gaseous NSi2H6, name: disilylaminyl radical | ωB97M-V//ωB97X-D3(BJ) | adiabatic electron affinity 2.97 eV
gaseous GaMe2(NHMe), name: dimethyl(methylamido)gallium | CCSD(T)//ωB97X-D3(BJ) (remark: not checked against measurements; the ion is at best metastable) | adiabatic electron affinity -0.27 eV | anion vertical detachment energy 0.51 eV
gaseous CH3CCl(CH2)CH3 | ωB97M-V//ωB97X-D3(BJ) (remark: not checked against measurements) | adiabatic electron affinity (the anion is in loosely held pieces) 3.09 eV
gaseous AlH2(PMe3), name: dihydrido(trimethylphosphine)aluminium | ωB97M-V//ωB97X-D3(BJ) (remark: not checked against measurements) | adiabatic electron affinity 0.61 eV
gaseous NiF, name: nickel monofluoride | ωB97M-V//ωB97X-D3(BJ) (remark: not checked against measurements; a ground state's spin is unsure; an electronic state is unsure) | adiabatic electron affinity 1.43 eV
gaseous ZnMe(NiPr2), name: (diisopropylamido)(methyl)zinc | B2GP-PLYP-D3(BJ)//ωB97X-D3(BJ) (remark: not checked against measurements; the ion is at best metastable) | adiabatic electron affinity -0.45 eV | anion vertical detachment energy 0.50 eV
gaseous Rh(CO)(py), name: carbonyl(pyridine)rhodium | ωB97M-V//ωB97X-D3(BJ) (remark: not checked against measurements) | adiabatic electron affinity (the anion is rearranged) 1.00 eV
gaseous RuCpH(CO)2, name: dicarbonyl(cyclopentadienyl)hydridoruthenium | B2GP-PLYP-D3(BJ)//ωB97X-D3(BJ) (remark: not checked against measurements; the ion is at best metastable; a dipole-bound anion wouldn't show in this basis) | adiabatic electron affinity 0.15 eV